* half-Heusler HfPtGe: PBE net magnetic moment μ 0.0 μB per atom